DFT results

rhombohedral Na3TeO3F3 [R3], at 6 GPa by HSE06 -> theoretical band gap 4.97 eV
orthorhombic RaAu2Cl6 [Immm] by SCAN+rVV10 -> formation energy -1.22 eV per atom
tetragonal calcium thioaluminate (CaAl2S4) [P-42m] by HSE12 (remark: without LO-TO splitting) -> highest zone-center phonon frequency 506 cm⁻¹
HfZrTiTe6 [P3m1] by HSE06+D3(BJ) -> formation energy -0.95 eV per atom
trigonal Si3C [P-3m1] by PBEsol -> lowest optical phonon at the zone centre (negative if imaginary) 90.91 cm⁻¹
monoclinic Sr3Ca3GeO8 [C2/m], biaxially strained by +3% in the (001) plane by r2SCAN -> lattice constant a 9.993 Å, lattice constant b 10.01 Å, lattice constant c 6.862 Å, density 4.031 g/cm³, mean distance to the nearest neighbour 2.227 Å, shortest distance from Ca to its first shell of neighbours 2.403 Å
monoclinic Ba3Mg2CdO6 [C2] by optPBE-vdW -> volume 18.2 Å³ per atom
tetragonal Ga2At3 [I41/amd], biaxially strained by -1.5% in the (110) plane by PBEsol -> energy relative to the unstrained cell 1.726 meV/atom, mean in-plane stress, positive in tension -0.547 GPa
tetragonal BaNi2P2 [I4/mmm], (001) in-plane biaxial strain of +3.6%, no out-of-plane cell relaxation by HSE06 (remark: doubtful: it relaxed to a cell whose proportions differ from the given one's by over 8%; without LO-TO splitting) -> highest zone-center phonon frequency 309 cm⁻¹
orthorhombic hafnium germanate (HfGeO4) [Pmn21] by r2SCAN -> formation energy -2.55 eV per atom
La3P2Se [C2/m] by LDA -> density of states within about 0.4 eV of the Fermi level 0.296 states/eV per atom
orthorhombic In2GaN3 [Cmc21] by HSEsol -> theoretical band gap 1.16 eV
trigonal Ba3Mg2 [P-3m1] by r2SCAN -> lattice constant a 6.154 Å, lattice constant c 7.555 Å, density 3.086 g/cm³, mean distance to the nearest neighbour 3.616 Å
trigonal Ti2CB [P-3m1] by SCAN+rVV10 (remark: doubtful: it includes the strain energy of another functional's geometry) -> formation energy -0.72 eV per atom
monoclinic RbAgTl2BrCl3 [Pm] by r2SCAN -> volume 32.9 Å³ per atom
Ba2LiMgAu4Zn4 [C2/m] by HSE06 -> volume 22.8 Å³ per atom
monoclinic Cu2Sc2STe3 [C2], biaxially strained by +1.5% in the (100) plane by HSE06 -> theoretical smallest direct gap 1.155 eV, energy relative to the unstrained cell 2.882 meV/atom, mean in-plane stress, positive in tension 1.273 GPa
rhombohedral K5AuAs2 [R-3m] by r2SCAN -> formation energy -0.57 eV per atom
orthorhombic Zn4S2SeTe [Amm2] by PBEsol -> bulk modulus 66 GPa
hexagonal ZrCuSn [P-6m2], same cell size and shape as ZrCuGa by r2SCAN -> density of states within about 0.4 eV of the Fermi level 0.406 states/eV per atom, Drude plasma energy (mean over directions) 2.273 eV, Drude plasma energy (in the basal plane) 2.269 eV, Drude plasma energy (along c) 2.282 eV, resistivity times mean free path, ρλ (mean over directions) 25.53 10⁻¹⁶ Ω m², resistivity times mean free path, ρλ (in the basal plane) 25.60 10⁻¹⁶ Ω m²
orthorhombic Ga4AlP3As2 [Imm2] by HSE06 (remark: doubtful) -> mean electron effective mass 0.37 electron masses
cubic MnFe2Si [Fm-3m], -0.75% [001] uniaxial strain by r2SCAN -> theoretical band gap 0.00 eV
InAl2N3 [P-3m1], at 1.5 GPa by r2SCAN -> lowest optical phonon at the zone centre (negative if imaginary) 162.1 cm⁻¹, mean lattice thermal conductivity at 300 K 16.30 W/(m K), lattice thermal conductivity across the c axis at 300 K 17.18 W/(m K), lattice thermal conductivity along the c axis at 300 K 14.54 W/(m K), mean lattice thermal conductivity at 300 K with a single isotope of each element 16.32 W/(m K)
trigonal CdZn3SSe3 [P3m1] by r2SCAN+D4 -> formation energy -0.83 eV per atom
Ag2HgSnS2Se2 [Fmm2], -2.4% biaxial strain in the (001) plane by PET-OMAD-S (machine-learned potential) -> energy relative to the unstrained cell 3.993 meV/atom, mean in-plane stress, positive in tension -1.040 GPa
HfZr4VN6 [P3m1] by PBEsol+DMFT (remark: not the ground state) -> largest lasting moment of a d shell in the paramagnet 1.941 μB, largest instantaneous moment of a d shell 2.432 μB
CsMgAuSe2 [Cmme] by HSE06 -> theoretical band gap 3.09 eV
tetragonal ZrPd2Cu [I4/mmm] by MACE-MPA-0 (machine-learned potential) -> lowest optical phonon at the zone centre (negative if imaginary) 125.0 cm⁻¹
monoclinic Ca2Os2Ge2C [C2/m] by r2SCAN+SOC -> volume 18.1 Å³ per atom
tetragonal Ti2Si [I4/mcm] by r2SCAN -> density 4.444 g/cm³, mean distance to the nearest neighbour 2.573 Å, lattice constant a 6.134 Å, lattice constant c 4.919 Å, mean distance from the Ti site to its 15 nearest neighbours 2.978 Å
rhombohedral In2LuAlS6 [R3] by optB88-vdW -> theoretical band gap 1.42 eV
cubic argon (Ar) [Pm-3n] by HSE06+D3 (remark: doubtful: the pseudopotential, basis or grid may have caused an error) -> lowest optical phonon at the zone centre (negative if imaginary) 29.90 cm⁻¹